We ran r²SCAN on Zr3Rh4 (space group R-3) and found that its magnetization M is 0.00 Bohr magnetons per atom.
We ran r2SCAN+rVV10 on Cl2 Cs1 Cu2 I1 (space group P21/m, no. 11) and found that its formation energy per atom is -1.08 eV atom⁻¹.
When Rh1 Sb1 Te1 (space group P213, no. 198) is calculated with r²SCAN, the CBM effective mass is 1.31 mₑ.
We ran HSE on Ag1 As2 Li5 (space group R-3m, no. 166) and found that its magnetization M is 0.00 Bohr magnetons per atom.
When KBaScH6 (space group F-43m) is calculated with r2SCAN+rVV10, the cell volume per atom is 16.1 A^3/atom.
We ran r²SCAN on Fe1 Ge1 Sc1 (space group P-62m, no. 189) and found that its cell volume per atom is 16.4 A^3/atom.
When B1 Na1 Pt1 (space group Cmce, no. 64) is calculated with r²SCAN, the flat-surface solar absorptance is 50 %, the LSPR quality factor −ε′/ε″ (λ = 633 nm) is 0.63, the reflectivity at 633 nm is 52 %, the visible light transmission (VLT) at 10 nm film thickness is 49 %, the polarised reflectance contrast ΔR at 633 nm is 51 points and the median-to-maximum ratio of the plasma frequencies along the three principal axes is 0.95.
When S1 Se1 Si1 (space group Cmmm, no. 65) is calculated with r²SCAN, the CBM effective mass is 1.92 mₑ.
We ran r2SCAN+D4 on (NF3)(BrF5) (space group Cmc21) and found that its calculated energy band gap is 4.14 eV.
We ran r2SCAN, for the best-conducting or the mean polarisation on Ag1 Ir2 S4 (space group P2/m, no. 10) and found that its lowest plasmon energy for the electric field along the most conductive direction or averaged over directions is 1.08 eV.
We ran r²SCAN on antimony(V) chloride (space group P63/mmc, no. 194) and found that its high-frequency dielectric constant ε∞ is 2.86.
When ordered Mg0.4Zn0.6Se (space group R3m, no. 160) is calculated with r²SCAN, the crystallographic density Dx is 4.41 g cm⁻³, the formation energy ΔEcp relative to the most competing phases is 15 meV/atom and the cohesive energy of the solid is 3.13 eV atom⁻¹.